Computed values

ωB97X-D3(BJ) predicts that the transition state of the gas-phase ligand exchange Rh(acac)3 + BH3 → RhH(acac)2 + BH2OC(CH3)(CHC(CH3)(O)) (singlet path, step 2 of 2; acac: acetylacetonate) has a Rh–O distance (bond broken in the reaction) of 2.12 Å, a Mayer bond order for the rhodium–oxygen bond that undergoes cleavage in the reaction of 0.28, a B–H distance (bond broken in the reaction) of 2.89 Å, a Mayer bond order for the boron–hydrogen bond that undergoes cleavage in the reaction of 0.00, a Rh–H separation for the bond created by the reaction of 1.52 Å and a Mayer bond order of the Rh–H bond formed in the reaction of 0.95.

ωB97X-D3(BJ) predicts that an intermediate of the gas-phase ligand exchange Rh(acac)(cod) + Al(CH3)3 → Rh(CH3)(cod) + Al(acac)(CH3)2 (singlet, with both the old and the new bonds; acac: acetylacetonate, cod: 1,5-cyclooctadiene) has a Rh–O distance (bond broken in the reaction) of 2.09 Å, a Mayer bond order for the rhodium–oxygen bond that undergoes cleavage in the reaction of 0.28, an Al–C distance (bond broken in the reaction) of 2.26 Å, a Mayer bond order for the aluminum–carbon bond that undergoes cleavage in the reaction of 0.42, a Rh–C separation for the bond created by the reaction of 2.13 Å and a Mayer bond order of the Rh–C bond formed in the reaction of 0.72.

ωB97X-D3(BJ) gives the gas-phase protolysis Rh(C2H4)2(acac) + HCOOH → Rh(C2H4)2(HCOO) + Hacac (Hacac: acetylacetone (enol), acac: acetylacetonate) a length of the reacting Rh–O bond in the first reactant of 2.05 Å, a Mayer bond order of the reacting Rh-O bond in the first reactant of 0.72, a q_Hirshfeld(Rh) in the first reactant of 0.36 e, a R_H–O (reacting bond in reactant 2) of 0.97 Å and a MBO of the reacting H–O bond in reactant 2 of 0.95.

ωB97X-D3(BJ) predicts that gaseous Rh(O)H (name: hydridooxorhodium) has a distance between the rhodium and oxygen atoms of 1.671 Å, a distance between the rhodium and hydrogen atoms of 1.566 Å and an angle between the Rh–H and Rh–O bonds of 104 degrees.

ωB97X-D3(BJ) gives gaseous Rh(acac)(C4H6)⁺ (doublet, cation of: (acetylacetonato)(butadiene)rhodium) a central atom–ligand distance d(Rh–O) of 1.981 Å, a shortest center-to-ligand Rh-C distance of 2.165 Å, a maximum Rh–C distance (central atom to ligand) of 2.209 Å, a C4H6-Rh-O angle of 134 degrees and an O–Rh–O angle of 93 degrees.

ωB97X-D3(BJ) gives gaseous Rh(hfac)(C2H4)2 (name: bis(ethylene)(hexafluoroacetylacetonato)rhodium) a central atom–ligand distance d(Rh–O) of 2.067 Å, a central atom–ligand distance d(Rh–C) of 2.109 Å, a C2H4-Rh-C2H4 angle of 97 degrees, a smallest C2H4-Rh-O angle of 87 degrees, a largest C2H4-Rh-O angle of 176 degrees and an O–Rh–O angle of 90 degrees.